| Crystal | System | Theory | Remark | Result |
|---|---|---|---|---|
| AlN | O interstitial, spin magnetic moments of 1 and 0 μB in charge states +1 and 0, respectively | DD-r2SCAN | the same atoms are lower as another defect; other motions may carry the capture; such barriers missed their lab check, and real ones can be far lower | Marcus capture barrier (electron capture at charge +1) 2.17 eV |
| 4H-CSi | Mg atom occupying a Si lattice site next to Si on the C site, Si on h and C on k, m = 1 μB at charge +1, m = 0 μB at charge 0, q = 0 in a metastable configuration | DD-r2SCAN | it has rearranged away from the named sites; one charge is never the lowest (negative U); other motions may carry the capture; such barriers missed their lab check, and real ones can be far lower | Marcus capture barrier (hole capture at charge 0) 0.04 eV |